Task: estimate the r2SCAN result for amorphous Si3N4 with one added La atom (q = +1, average of the lowest-energy sites of the cells) (remark: this method missed its lab check; a learned potential made the glass; the guest binds to a flaw of the glass in some cells).
Answer: minimum interatomic distance to La 2.42 angstrom